Computed values

formula & system & functional & remark & result \\
\hline
chd adsorbed on Si/Ti-terminated Ti5Si3(0001) & chd: 1,3-cyclohexadiene & rev-vdW-DF2 & the program warned about an electronic state & shortest bond from adsorbate C to surface Ti 2.27 Å; shortest bond from adsorbate C to surface Si 2.17 Å; shortest bond from adsorbate H to surface Ti 2.00 Å; longest C-C bond length within the adsorbate 1.55 Å \\
InMe3 adsorbed on bare anatase TiO2(001) & molecularly adsorbed at 0.78 per nm² & r2SCAN+rVV10 & partly dissociated, with a bond stretched by over 18%; the real surface's reconstruction is left out; the surface is metastable, as it has a lower form; at best metastable, as a reacted form is lower in r2SCAN+rVV10; a bond of the surface opens & shortest bond from adsorbate C to surface Ti 2.15 Å; shortest bond from adsorbate In to surface O 2.10 Å; largest change in In-C bond length on adsorption 0.441 Å \\